Simulation summary

We ran DFT-HSE06 on La2CoSnO6 in P21/c and found that its largest unsigned sphere-projected magnetic moment among cobalt sites is 2.64 μ_B.
We ran r2SCAN+rVV10 on Br6CaK2Sn in #146 and found that its barycentre of the filled part of the Br 4p band referenced to the valence band edge Ev is -1.95 eV.
We ran DFT-r2SCAN on Pt2Si2Sr3 in #71 and found that its DOS(EF) is 0.65 per eV per atom.
When Ga2IrPdSr in #119 is calculated with DFT-r2SCAN, the partial DOS of Sr 4d states at EF per eV and Sr atom is 0.43, the partial DOS of Ir 5d states at EF per eV and Ir atom is 0.45, the partial DOS of Pd 4d states at EF per eV and Pd atom is 0.13, the partial DOS of Ga 4s states at EF per eV and Ga atom is 0.058 and the partial DOS of Ga 4p states at EF per eV and Ga atom is 0.41.
When CoFeGeSi in #4 is calculated with DFT-r2SCAN, the formation enthalpy is -0.14 eV/atom.
When MgScZr2 in #99 is calculated with DFT-r2SCAN, the mean Sc Bader volume is 16.5 Å3, the mean Mg Bader volume is 17.2 Å3 and the mean Zr Bader volume is 29.8 Å3.
We ran r2SCAN+rVV10 on HgH2F5 in P1 and found that its volume per atom is 11.7 Å³/atom.
When HgO7S2 in #14 is calculated with DFT-r2SCAN, the C44 is 9.8 GPa, the C55 is 8.9 GPa, the C66 is 10.0 GPa, the C15 is 3.8 GPa, the C25 is 4.6 GPa and the C35 is 0.3 GPa.